DFT results

We ran rev-vdW-DF2 on PdSeS [P21/c] and found that its shortest distance from Pd to its first shell of neighbours is 2.380 Å and its longest distance from Pd to its first shell of neighbours is 2.466 Å.
When cubic perovskite strontium zirconium trioxide is calculated with TASK, the electron effective mass is 0.54 m_e.
When AgLiCuS2 [I-4m2] is calculated with SevenNet-0 (machine-learned potential) (remark: without LO-TO splitting), the highest zone-center phonon is 463 cm-1.
We ran GGA-PBEsol on MnFe3 [Pm-3m] (+1% biaxial strain in the (001) plane) (remark: doubtful; without LO-TO splitting) and found that its highest zone-center phonon is 203 cm-1.